baddeleyite (ZrO2), Sb_Zr, net magnetization 0 μB (q = +1), 1 μB (q = 0) by DD-r2SCAN (remark: one charge is never the lowest (negative U); such values missed their lab check) → vertical emission energy for radiative capture of an electron by the defect in charge state +1 0.50 eV, vertical photoionisation energy for electron release from charge state 0 3.56 eV
monoclinic HfO2 (P2_1/c, No. 14), Ta_Hf-N_O, O site type: 4 × Hf at mean 2.20 Å, spin polarization 1 μB at q = -1 and 2 μB at q = -2 by HISS (remark: the pair isn't bound at some charges; the host also self-traps holes; such values missed their lab check) → Eem for hole capture at q = -2 (vertical, if radiative) 5.37 eV
monoclinic Ga2O3, O_i, total spin moment of 0 μB in the 0 charge state and 1 μB in the -1 charge state, with a metastable structure in the 0 charge state by hybrid DFT (HSE06) (remark: one charge is never the lowest (negative U); the host also self-traps holes; such energies were too low in their lab check) → Eem for hole capture at q = -1 (vertical, if radiative) 0.73 eV
rutile TiO2, Pd_Ti, net magnetization 2 μB (q = +2), 1 μB (q = +1) by HISS (remark: the same atoms are lower as another defect; depends on the cell's size; such values missed their lab check) → vertical emission energy for radiative capture of an electron by the defect in charge state +2 2.17 eV
diamond cubic Si (Fd-3m), Bi on Si's site next to interstitial Si, net spin 0 μB at charge +3 and 1 μB at charge +2 by hybrid DFT (HSE06) (remark: one charge is never the lowest (negative U); the pair isn't bound at some charges; such energies were too low in their lab check) → vertical emission energy for radiative capture of an electron by the defect in charge state +3 0.64 eV, vertical photoionisation energy for electron release from charge state +2 1.13 eV, vertical valence-band-to-defect transition energy, initial charge +3 0.50 eV
cubic Y2O3, Sn_Y, Y site type: 6 × O at mean 2.28 Å, spin polarization 1 μB at q = -2 and 0 μB at q = -3 by hybrid DFT (HSE06) (remark: one charge is never the lowest (negative U); the host also self-traps holes; such energies were too low in their lab check) → Eem for hole capture at q = -3 (vertical, if radiative) 4.41 eV